InGaZnO4 in the amorphous phase, Zn atom (bonded to 4 O at 1.91 to 2.06 Å), melt-quench model no. 1, without defects | LAK on r2SCAN geometries (remark: such values missed their lab check; a learned potential made the glass) | ⁶⁷Zn C_Q 23.6 MHz